Computed values

Crystal  Symmetry  Method  Energy per atom referenced to the Ima2 structure [meV atom⁻¹]
ZnGeN2 (zinc germanium dinitride)  P21/c  PBEsol  -384.0
GeO2 (germanium(IV) oxide)  I41/amd  PBE+D3(BJ)  -46.27